[r2SCAN] HfZrTi2Mn8 [P3m1, no. 156]: net magnetic moment μ = 0.00 μB/atom
[r²SCAN+rVV10] CuBi3 [P-3, no. 147]: net magnetic moment μ = 0.00 μB/atom
[r²SCAN+U+rVV10] MnWO3(SeO4) [C2/m]: net magnetic moment μ = 0.00 μB/atom
[r²SCANh] dipotassium manganate (K2MnO4) [Pnma, no. 62] (remark: the magnetic order is undecided): net magnetic moment μ = 0.14 μB/atom
[r2SCAN] Sr3Er2Ru12O36 [Pm, no. 6] (remark: 4f moments left out): net magnetic moment μ = 0.00 μB/atom
[r2SCAN] In2TaO5 [C2/c, no. 15]: net magnetic moment μ = 0.00 μB/atom
[r2SCAN] Ba3Sn3Bi4 [Pm, no. 6]: net magnetic moment μ = 0.00 μB/atom
[r²SCAN+rVV10] Cr2InAs3 [Cmc21]: net magnetic moment μ = 0.00 μB/atom
[r2SCAN] Hf2Mn2Fe2Si5 [Ibam]: net magnetic moment μ = 0.00 μB/atom
[r2SCAN] Nb2InSn [Cm]: net magnetic moment μ = 0.00 μB/atom
[PBEsol] VCo3Pd2 [C2/m, no. 12]: net magnetic moment μ = 0.68 μB/atom
[r²SCAN+rVV10] (KrF2)2·HF [Cm]: net magnetic moment μ = 0.00 μB/atom